First-principles data

- NiBiNO [P4/nmm], 3 GPa: r2SCAN density of states N(E) averaged over approximately EF ± 0.2 eV 0.209 states/eV per atom